Simulation summary

Formula & Space group & Functional & Result \\
\hline
tetragonal BaIn2Sn2 & I4/mmm, no. 139 & r²SCAN & unscreened Drude plasma energy 5.75 eV; lowest principal unscreened plasma frequency 2.10 eV; ħω of the lowest plasmon 10.65 eV; solar absorptance of an opaque sample 38 %; luminous transmittance of a 10 nm thick film 19 %; hyperbolic spectral bandwidth Δ(ħω) 0.72 eV \\
orthorhombic YZnGa2 & Cmcm, no. 63 & r²SCAN & unscreened Drude plasma energy 4.49 eV; lowest principal unscreened plasma frequency 4.20 eV; ħω of the lowest plasmon 14.06 eV; solar absorptance of an opaque sample 40 %; luminous transmittance of a 10 nm thick film 16 %; hyperbolic spectral bandwidth Δ(ħω) 0.00 eV \\
tetragonal PtAu8 & I4/mmm, no. 139 & r²SCAN & unscreened Drude plasma energy 7.01 eV; lowest principal unscreened plasma frequency 6.45 eV; ħω of the lowest plasmon 23.63 eV; −ε1/ε2 at 633 nm 0.86; solar absorptance of an opaque sample 28 %; luminous transmittance of a 10 nm thick film 36 % \\
Y2Sc3Ru2 & C2/m & r²SCAN & unscreened Drude plasma energy 2.43 eV; lowest principal unscreened plasma frequency 2.06 eV; ħω of the lowest plasmon 9.82 eV; solar absorptance of an opaque sample 44 %; luminous transmittance of a 10 nm thick film 21 %; hyperbolic spectral bandwidth Δ(ħω) 0.00 eV \\
tetragonal Sr2Ca4As3F2 & I4/mmm, no. 139 & r²SCAN & unscreened Drude plasma energy 1.91 eV; lowest principal unscreened plasma frequency 0.37 eV; ħω of the lowest plasmon 0.87 eV; energy width of the transparent range above the plasmon 0.04 eV; solar absorptance of an opaque sample 75 %; luminous transmittance of a 10 nm thick film 76 % \\
monoclinic Ti3SbN & C2/m, no. 12 & r²SCAN & unscreened Drude plasma energy 2.38 eV; lowest principal unscreened plasma frequency 2.22 eV; ħω of the lowest plasmon 16.94 eV; solar absorptance of an opaque sample 44 %; luminous transmittance of a 10 nm thick film 22 %; hyperbolic spectral bandwidth Δ(ħω) 0.00 eV \\
hexagonal Sc6Sn2P & P-62m, no. 189 & r²SCAN & unscreened Drude plasma energy 2.13 eV; lowest principal unscreened plasma frequency 1.69 eV; ħω of the lowest plasmon 15.06 eV; solar absorptance of an opaque sample 51 %; luminous transmittance of a 10 nm thick film 32 %; hyperbolic spectral bandwidth Δ(ħω) 0.00 eV \\
Sr3AuAl3Ge2 & P-62m & r²SCAN & unscreened Drude plasma energy 2.31 eV; lowest principal unscreened plasma frequency 2.22 eV; ħω of the lowest plasmon 12.73 eV; solar absorptance of an opaque sample 45 %; luminous transmittance of a 10 nm thick film 18 %; hyperbolic spectral bandwidth Δ(ħω) 0.00 eV \\